Simulation summary

1. Nb2S3Se (P3m1): DFT (r2SCAN) near-Fermi-level density of states (DOS, window half-width ≈ 0.2 eV) 0.852 states/eV per atom
2. TaMoP2Cl2 (P-6m2): DFT (LDA) near-Fermi-level density of states (DOS, window half-width ≈ 0.2 eV) 0.638 states/eV per atom
3. GeSiCSn (Pm), -1.5% biaxial strain in the (010) plane: rev-vdW-DF2 near-Fermi-level density of states (DOS, window half-width ≈ 0.2 eV) 0.322 states/eV per atom
4. B1 lanthanum monoarsenide, (110)-plane biaxial strain: -1.5%, cell clamped out of plane: PBE+D4 (remark: doubtful) near-Fermi-level density of states (DOS, window half-width ≈ 0.2 eV) 0.121 states/eV per atom